Calculated properties

| Crystal | Symmetry | Functional | Remark | Result |
|---|---|---|---|---|
| Ti5W3 intermetallic | P4/mmm | PBEsol | - | elastic constant C33 202.9 GPa; elastic constant C44 34.65 GPa; Poisson's ratio (Hill average) 0.375; longitudinal speed of sound in a polycrystal 4.613 km/s; transverse speed of sound in a polycrystal 2.061 km/s; elastic Debye temperature 275.1 K |
| tantalum cobalt boride TaCo2B2 | I4/mmm | PBEsol | - | elastic constant C33 551.3 GPa; elastic constant C44 215.2 GPa; Poisson's ratio (Hill average) 0.244; longitudinal speed of sound in a polycrystal 7.149 km/s; transverse speed of sound in a polycrystal 4.162 km/s; elastic Debye temperature 651.2 K |
| I1 In1 O6 Sr1 | P312 | B3LYP | - | elastic constant C33 93.05 GPa; elastic constant C44 35.01 GPa; Poisson's ratio (Hill average) 0.292; longitudinal speed of sound in a polycrystal 5.208 km/s; transverse speed of sound in a polycrystal 2.823 km/s; elastic Debye temperature 378.3 K |
| NiZnAl intermetallic | P42/mmc | HSE06 | - | elastic constant C33 260.0 GPa; elastic constant C44 59.12 GPa; Poisson's ratio (Hill average) 0.268; longitudinal speed of sound in a polycrystal 5.907 km/s; transverse speed of sound in a polycrystal 3.328 km/s; elastic Debye temperature 448.5 K |
| SrAg2Al3 intermetallic | P6/mmm | HISS | - | elastic constant C33 159.0 GPa; elastic constant C44 54.24 GPa; Poisson's ratio (Hill average) 0.204; longitudinal speed of sound in a polycrystal 5.213 km/s; transverse speed of sound in a polycrystal 3.178 km/s; elastic Debye temperature 382.9 K |
| TaNb6Pd intermetallic | I4/mmm | PBEsol | - | elastic constant C33 281.6 GPa; elastic constant C44 54.01 GPa; Poisson's ratio (Hill average) 0.359; longitudinal speed of sound in a polycrystal 5.180 km/s; transverse speed of sound in a polycrystal 2.430 km/s; elastic Debye temperature 315.7 K |
| indium gallium aluminum oxide InGaAl2O6 | R3m | PBEsol | - | elastic constant C33 335.5 GPa; elastic constant C44 101.3 GPa; Poisson's ratio (Hill average) 0.322; longitudinal speed of sound in a polycrystal 7.621 km/s; transverse speed of sound in a polycrystal 3.908 km/s; elastic Debye temperature 598.0 K |
| ZrNb2AlC2 | P63/mmc | PBEsol | - | elastic constant C33 322.2 GPa; elastic constant C44 154.9 GPa; Poisson's ratio (Hill average) 0.225; longitudinal speed of sound in a polycrystal 7.518 km/s; transverse speed of sound in a polycrystal 4.479 km/s; elastic Debye temperature 614.9 K |
| Ba1 Ca1 I1 P1 | R3m | PBEsol | - | elastic constant C33 50.00 GPa; elastic constant C44 18.30 GPa; Poisson's ratio (Hill average) 0.266; longitudinal speed of sound in a polycrystal 3.661 km/s; transverse speed of sound in a polycrystal 2.068 km/s; elastic Debye temperature 212.7 K |
| Nb2TaMo4 intermetallic | R3m | PBEsol | - | elastic constant C33 335.0 GPa; elastic constant C44 116.2 GPa; Poisson's ratio (Hill average) 0.327; longitudinal speed of sound in a polycrystal 5.788 km/s; transverse speed of sound in a polycrystal 2.936 km/s; elastic Debye temperature 387.5 K |
| Ir2Cu2Rh intermetallic | C2/m | PBEsol | doubtful: it relaxed to a cell whose proportions differ from the given one's by over 8% | elastic constant C33 434.1 GPa; elastic constant C44 95.70 GPa; Poisson's ratio (Hill average) 0.295; longitudinal speed of sound in a polycrystal 5.295 km/s; transverse speed of sound in a polycrystal 2.854 km/s; elastic Debye temperature 402.6 K |
| PdAuCoSn2 | P3m1 | PBEsol | - | elastic constant C33 230.3 GPa; elastic constant C44 29.21 GPa; Poisson's ratio (Hill average) 0.380; longitudinal speed of sound in a polycrystal 4.027 km/s; transverse speed of sound in a polycrystal 1.774 km/s; elastic Debye temperature 228.6 K |
| magnesium tin nitride | I-42d | r2SCAN | - | elastic constant C33 185.3 GPa; elastic constant C44 103.9 GPa; Poisson's ratio (Hill average) 0.293; longitudinal speed of sound in a polycrystal 6.601 km/s; transverse speed of sound in a polycrystal 3.573 km/s; elastic Debye temperature 493.3 K |
| Ga2B2As3Sb | R3m | r2SCAN | - | elastic constant C33 214.9 GPa; elastic constant C44 56.22 GPa; Poisson's ratio (Hill average) 0.208; Vickers hardness (empirical estimate) 9.701 GPa; longitudinal speed of sound in a polycrystal 5.647 km/s; transverse speed of sound in a polycrystal 3.430 km/s |
| Al3 La1 Si1 | I4mm | PBEsol | - | elastic constant C33 137.7 GPa; elastic constant C44 28.81 GPa; Drude plasma energy (mean over directions) 4.678 eV; Drude plasma energy (in the basal plane) 4.345 eV; Drude plasma energy (along c) 5.282 eV; resistivity times mean free path, ρλ (mean over directions) 14.44 10⁻¹⁶ Ω m² |
| lanthanum rhodium lead silicide La4Rh4PbSi3 | I4mm | PBEsol | - | elastic constant C33 82.30 GPa; elastic constant C44 21.52 GPa; Poisson's ratio (Hill average) 0.300; longitudinal speed of sound in a polycrystal 3.769 km/s; transverse speed of sound in a polycrystal 2.014 km/s; elastic Debye temperature 240.5 K |
| niobium ruthenium silicide NbRuSi2 | P4/nmm | PBEsol | - | elastic constant C33 291.4 GPa; elastic constant C44 103.8 GPa; Poisson's ratio (Hill average) 0.277; longitudinal speed of sound in a polycrystal 6.458 km/s; transverse speed of sound in a polycrystal 3.584 km/s; elastic Debye temperature 485.8 K |
| SrMg5 | P6/mmm | HSE06 | - | elastic constant C33 66.52 GPa; elastic constant C44 23.95 GPa; Poisson's ratio (Hill average) 0.249; longitudinal speed of sound in a polycrystal 5.109 km/s; transverse speed of sound in a polycrystal 2.953 km/s; elastic Debye temperature 321.1 K |
| Nb2PtNi intermetallic | P4/mmm | HSE06 | - | elastic constant C33 393.9 GPa; elastic constant C44 137.9 GPa; Poisson's ratio (Hill average) 0.327 |
| Nb8Cr | I4/mmm | PBEsol | - | elastic constant C33 268.2 GPa; elastic constant C44 8.18 GPa; Poisson's ratio (Hill average) 0.448 |
| cobalt zinc silicide Co2Zn2Si | P-3m1 | PBEsol | - | elastic constant C33 275.4 GPa; elastic constant C44 60.91 GPa; Drude plasma energy (mean over directions) 4.617 eV; Drude plasma energy (in the basal plane) 5.165 eV; Drude plasma energy (along c) 3.258 eV; resistivity times mean free path, ρλ (mean over directions) 12.10 10⁻¹⁶ Ω m² |
| YRh3P | I4mm | PBEsol | - | elastic constant C33 272.0 GPa; elastic constant C44 55.76 GPa; Drude plasma energy (mean over directions) 3.478 eV; Drude plasma energy (in the basal plane) 3.463 eV; Drude plasma energy (along c) 3.508 eV; resistivity times mean free path, ρλ (mean over directions) 17.53 10⁻¹⁶ Ω m² |
| Sc3Zn2Ga | P4/mmm | PBEsol | - | elastic constant C33 110.9 GPa; elastic constant C44 79.14 GPa; Drude plasma energy (mean over directions) 3.453 eV; Drude plasma energy (in the basal plane) 3.540 eV; Drude plasma energy (along c) 3.272 eV; resistivity times mean free path, ρλ (mean over directions) 14.78 10⁻¹⁶ Ω m² |
| As2 Si1 Sr1 | I-42d | PBEsol | - | elastic constant C33 46.80 GPa; elastic constant C44 18.03 GPa; Poisson's ratio (Hill average) 0.318; longitudinal speed of sound in a polycrystal 4.132 km/s; transverse speed of sound in a polycrystal 2.134 km/s; elastic Debye temperature 244.4 K |
| SrCaNI | P-3m1 | PBEsol | - | elastic constant C33 92.97 GPa; elastic constant C44 27.65 GPa; Poisson's ratio (Hill average) 0.247; longitudinal speed of sound in a polycrystal 4.461 km/s; transverse speed of sound in a polycrystal 2.587 km/s; elastic Debye temperature 296.5 K |
| InAl3P3Sb | P3m1 | LDA | - | elastic constant C33 153.4 GPa; elastic constant C44 30.45 GPa; Poisson's ratio (Hill average) 0.278; Vickers hardness (empirical estimate) 5.780 GPa; longitudinal speed of sound in a polycrystal 5.813 km/s; transverse speed of sound in a polycrystal 3.225 km/s |
| scandium nickel gallium silicide Sc3NiGa3Si2 | P-62m | PBEsol | - | elastic constant C33 200.2 GPa; elastic constant C44 100.7 GPa; Poisson's ratio (Hill average) 0.244; longitudinal speed of sound in a polycrystal 6.171 km/s; transverse speed of sound in a polycrystal 3.589 km/s; elastic Debye temperature 471.7 K |
| C1 F2 Sc2 | R-3m | rVV10 | - | elastic constant C33 48.69 GPa; elastic constant C44 12.17 GPa; Poisson's ratio (Hill average) 0.245 |
| GeSiC2 | R3m | r2SCAN | - | elastic constant C33 513.8 GPa; elastic constant C44 158.9 GPa; Poisson's ratio (Hill average) 0.163; Vickers hardness (empirical estimate) 27.26 GPa; longitudinal speed of sound in a polycrystal 9.812 km/s; transverse speed of sound in a polycrystal 6.226 km/s |
| Se3 Te1 Y2 | P-4m2 | PBEsol | - | elastic constant C33 144.5 GPa; elastic constant C44 31.14 GPa; Poisson's ratio (Hill average) 0.319; longitudinal speed of sound in a polycrystal 4.346 km/s; transverse speed of sound in a polycrystal 2.241 km/s; elastic Debye temperature 260.4 K |
| AgCd2GaSe4 | I-4 | PBEsol | - | elastic constant C33 70.14 GPa; elastic constant C44 23.54 GPa; Poisson's ratio (Hill average) 0.362; longitudinal speed of sound in a polycrystal 3.714 km/s; transverse speed of sound in a polycrystal 1.726 km/s; elastic Debye temperature 194.8 K |
| lead bismuth oxide Pb4Bi2O | I4/mmm | vdW-DF-cx | - | elastic constant C33 97.59 GPa; elastic constant C44 2.11 GPa; Poisson's ratio (Hill average) 0.395 |